Calculated properties

BEEF-vdW run on Si2GeSn (space group Cm), -1.5% uniaxial deformation along [010] finished: min. optical phonon freq. at Γ (imag. as negative) = 27.83 cm-1
r2SCAN+D3(BJ)-ATM run on Zn3SbI3 (space group Pm) finished: min. optical phonon freq. at Γ (imag. as negative) = 33.16 cm-1, average ε∞ = 5.758, zero-frequency electronic refractive index (directional average) = 2.400
SevenNet-l3i5 (machine-learned potential) run on Ir3Nb (space group Pm-3m), +1.5% (001) biaxial strain finished: min. optical phonon freq. at Γ (imag. as negative) = 83.55 cm-1
MACE-MPA-0 (machine-learned potential) run on In5Zn (space group Cmmm) (remark: doubtful: it relaxed to a cell whose proportions differ from the given one's by over 8%) finished: min. optical phonon freq. at Γ (imag. as negative) = 31.05 cm-1
PET-OMat-S (machine-learned potential) run on Al2In3P3Sb2 (space group R3m) finished: min. optical phonon freq. at Γ (imag. as negative) = 30.60 cm-1
DFT-LDA run on ZnSnTe2 (space group P3m1) finished: min. optical phonon freq. at Γ (imag. as negative) = 14.16 cm-1
PET-MAD-S 1.6 (machine-learned potential) run on InZnPtRh (space group Pmmm) finished: min. optical phonon freq. at Γ (imag. as negative) = 85.88 cm-1
GGA-PBEsol run on Cu2HgSiSe2Te2 (space group Fmm2) finished: min. optical phonon freq. at Γ (imag. as negative) = 26.96 cm-1
PET-OMAD-S (machine-learned potential) run on ScNbO4 (scandium orthoniobate) (space group Pnc2) finished: min. optical phonon freq. at Γ (imag. as negative) = 143.9 cm-1, direction-averaged lattice contribution to the thermal conductivity at 300 K = 6.723 W/(m·K), mean κ_lat of the monoisotopic crystal at T = 300 K = 6.726 W/(m·K)
HSE run on GaPtLaN (space group P4/nmm) finished: min. optical phonon freq. at Γ (imag. as negative) = 81.05 cm-1
HSE03 run on antiperovskite AlTi3C, +2.4% (001) biaxial strain finished: min. optical phonon freq. at Γ (imag. as negative) = 203.8 cm-1
rVV10 run on HfSSe (space group Pmn21) finished: min. optical phonon freq. at Γ (imag. as negative) = 15.54 cm-1